| crystal | symmetry | method | result |
|---|---|---|---|
| O9 Pa2 Si2 | #59 | HSE06 | theoretical band gap 5.1 eV |
| PbSb2O6-type SrSb2O6 | P-31m | HSE06 | formation energy -1.9 eV per atom |
| Au3 Mg2 Mn1 Sb3 | #14 | r2SCAN | density 8.90 g/cm³; energy above competing phases 145 meV/atom; cohesive energy 2.98 eV/atom; states at Fermi level 0.19 per eV per atom |
| In5Se2S4 | R-3m | r2SCAN+rVV10 | bulk modulus 44 GPa |